Simulation summary

PBEsol ΔSCF on r2SCAN+rVV10 geometries predicts that a surface Ga atom (bonded to 3 O, and to O of the adsorbate; 1.3 Å below the adsorbate-free surface's top heavy atom) beside intact adsorbed CO2 on am-InGaZnO4 with a surface OH concentration of 6.9 per nm² (coverage 0.86 per nm²) (remark: its lab check passed, but had no case like this; one small patch, and a learned potential made the glass; the surface is metastable, as it has a lower form; its calibration, in a metal, may not carry over; at best metastable, as a reacted form is lower; a bond of the surface opens) has a Ga 2p3/2 binding energy (referenced to the vacuum level of the adsorbate-free surface, calibrated to one measured line) of 1122.21 eV.